Calculated properties

We ran PBE on tetragonal PbHfBa₂O₆ [P4/mmm] (+3% uniaxial deformation along [100]) and found that its volume is 15.8 Å³/atom.